Computed values

rev-vdW-DF2 predicts that the dissociation step *Rh(CH$_3$)F$_5$ → *RhF$_5$ + *CH$_3$ on the (111) facet of Rh (remark: a much lower path may exist) has a Rh-C bond length in the transition state (breaking bond) of 2.47 angstrom, a magnitude of the imaginary vibrational wavenumber at the saddle point, slab kept rigid of 122 1/cm, a net Bader charge on the adsorbate in the activated complex of -1.29 e and a zero-point energy correction to the forward activation energy of -0.08 eV.